[GGA-PBE] CdZnSe2 in P3m1, (11-20) surface, 8.4 Å film: ionisation energy = 5.84 eV
[PBEsol+U] Zr6Co4GeSi5 in Cm: DOS near EF (about ±0.4 eV) = 0.733 states/eV per atom